Computed values

the study of a defect (r2SCAN+rVV10, against HSE06's band edges) run on magnesium mercury telluride MgHgTe2 [R3m], Li_i defect finished: defect formation enthalpy at mid-gap E_F under the growth conditions most favourable to the defect = 0.21 eV, interstitial formation energy at mid-gap (elemental reference) = -1.40 eV
the study of a defect (r2SCAN, against HSE06's band edges, with one trapped carrier's self-interaction removed) run on monoclinic calcium pyroniobate, Na_Ca defect finished: defect formation enthalpy at mid-gap E_F under the growth conditions most favourable to the defect = 0.50 eV
the study of a defect (r2SCAN, against HSE06's band edges) run on silver zinc indium sulfide Ag2ZnIn2S5 [Cm], Li_Zn defect finished: defect formation enthalpy at mid-gap E_F under the growth conditions most favourable to the defect = 0.05 eV
the study of a defect (r2SCAN+rVV10, against HSE06's band edges) run on indium aluminum antimonide In2AlSb3 [I-4m2], Se_i defect finished: defect formation enthalpy at mid-gap E_F under the growth conditions most favourable to the defect = 1.99 eV, interstitial formation energy at mid-gap (elemental reference) = 0.66 eV